Compound; Symmetry; System; Functional; Remark; Result; experimental value
monoclinic In3AlAs2Sb2; Cm, #8; -; HSE06 hybrid DFT; -; "calculated widest gap near the Fermi level 0.361 eV; calculated gap between filled and empty levels 0.361 eV"; -
BaTeS3; Pnma; (001) surface, 5.5 Å film; HSE06 hybrid DFT; -; calculated band gap 2.92 eV; -
GeSc2Te4; I-4m2; (100) surface, 8.8 Å film; DFT (PBEsol); -; electron affinity 4.21 eV; -
hexagonal Ti4CuGaN2; P-6m2, #187; neutral Ga-on-N antisite defect, 32-site supercell, all Δμ = 0 relative to the elemental phases; r2SCAN meta-GGA; -; formation energy 7.82 eV; -
fluorite-type CoSi2; Fm-3m; -; SOGGA11; -; bulk modulus 160 GPa; CoSi2 (Fm-3m): bulk modulus 158 GPa (298 K, 660 A film on Si(100), from fitted C11 and C12, Brillouin scattering)
tetragonal SrZnCl4; I41/a, #88; -; HSE06 hybrid DFT; -; volume 25.8 Å³/atom; -
(010) monoclinic GdO2 surface; C2/m, #12; 3.9-Å-thick slab; DFT (PBEsol); -; ionization energy 4.61 eV; -
monoclinic Bi2SbAs5Te6; Pm, #6; -; DFT (PBEsol); -; energy of mixing from Bi3As5Te6 and Sb3As5Te6 in the Pm structure -1.696 meV/atom; -
tetragonal IrNi3CuAl5; P4mm, #99; -; r2SCAN meta-GGA; -; density of states within about 0.2 eV of the Fermi level 0.321 states/eV per atom; -
(100) tetragonal AuCu2SiS4 surface; I-42m, #121; 8.0-Å-thick slab; DFT (PBEsol); -; surface energy 0.56 J/m2; -
orthorhombic BaAl4S7; Pmn21, #31; P atom occupying a S lattice site (site 3 of 4), 1 out of 14; DFT (PBEsol); -; "net spin moment of the cell 1 μB; largest spin moment on one atom 0.371 μB"; -
(110) tetragonal MgNiN surface; P4/mmm, #123; 6.6-Å-thick slab; PBEsol+SOC; -; "density of states within about 0.2 eV of the Fermi level 0.544 states/eV per atom; largest spin moment on one atom 0.299 μB; largest orbital moment on one atom, in size 0.033 μB"; -
tetragonal LiSrBi; P4/nmm, #129; -; r2SCAN meta-GGA; -; volume 29.3 Å³/atom; -
tetragonal NbPt12Zn3; P4/mmm, #123; neutral Pt-on-Zn antisite defect (site 2 of 2), 32-atom simulation cell; r2SCAN meta-GGA; -; "mean outward shift of the defect site's first shell of neighbours 0.021 Å; largest shift of a host atom 0.040 Å"; -
tetragonal VO; P4/nmm, #129; neutral vanadium vacancy defect, supercell size: 32 atoms, chemical potential limit: O-rich; r²SCAN+D3(BJ)-ATM; doubtful: the cells may be in different spin or electronic states, so their differences needn't come from the stated change; formation energy -10.50 eV; -
tetragonal Ti2MoAl5; P4/mmm, #123; neutral Mo-on-Ti antisite defect (site 2 of 2), 32-site supercell, all Δμ = 0 relative to the elemental phases; DFT (PBEsol); -; formation energy 0.45 eV; -